Simulation summary

r2SCAN run on CsKRb2Li4Te4 [I4mm], +1.5% biaxial strain in the (001) plane finished: elastic strain energy = 1.520 meV/atom, average in-plane stress (tensile positive) = 0.489 GPa
PBEsol run on RbLiCdO₂ [C2/m, monoclinic], (001) plane strained biaxially by +3%, remaining dimensions unchanged finished: elastic strain energy = 11.12 meV/atom, average in-plane stress (tensile positive) = 3.476 GPa
PBEsol run on AlSiCN [P3m1, trigonal], (112̄0) plane strained biaxially by +3%, remaining dimensions unchanged finished: elastic strain energy = 28.59 meV/atom, average in-plane stress (tensile positive) = 13.95 GPa
PBEsol+D3 run on Ga₂SiSe [I4̄2d, tetragonal], biaxial ε∥ = -0.5%, (100) plane finished: elastic strain energy = 0.332 meV/atom, average in-plane stress (tensile positive) = -0.467 GPa
PET-MAD-S 1.6 (machine-learned potential) run on LaLuNb₂O₈ [Cm, monoclinic], biaxial ε∥ = +2%, (001) plane finished: elastic strain energy = 7.766 meV/atom, average in-plane stress (tensile positive) = 4.534 GPa
PET-OMat-S (machine-learned potential) run on KNaTeBr₆ [P312, trigonal], +0.5% axial strain in the [112̄0] direction finished: elastic strain energy = 0.030 meV/atom, applied uniaxial stress (σ > 0 for tension) = 0.048 GPa
PBEsol run on Cd3In2GaP3Se3 [Cm], +1.6% biaxial strain in the (010) plane finished: elastic strain energy = 4.549 meV/atom, average in-plane stress (tensile positive) = 1.766 GPa
SevenNet-0+D3(BJ) (machine-learned potential) run on CdHgS2 [I-42d], +1.5% biaxial strain in the (100) plane, other dimensions held finished: elastic strain energy = 4.056 meV/atom, average in-plane stress (tensile positive) = 1.605 GPa
PBEsol run on CuHg₂GaSe₄ [I4̄, tetragonal], [110], [001] shear strain component = +0.75% finished: elastic strain energy = 0.124 meV/atom, shear stress σs = 0.214 GPa
PBEsol run on MgB₂GeO₆ [R3̄, rhombohedral], biaxial ε∥ = +3%, (112̄0) plane finished: elastic strain energy = 14.85 meV/atom, average in-plane stress (tensile positive) = 8.500 GPa
r2SCAN run on Rh2O3(II)-type gallium oxide, -1% axial strain in the [001] direction finished: elastic strain energy = 0.900 meV/atom, applied uniaxial stress (σ > 0 for tension) = -3.097 GPa
PBEsol run on Sr2Sb2O7 [Imma], -2.4% biaxial strain in the (001) plane, other dimensions held finished: elastic strain energy = 18.51 meV/atom, average in-plane stress (tensile positive) = -9.612 GPa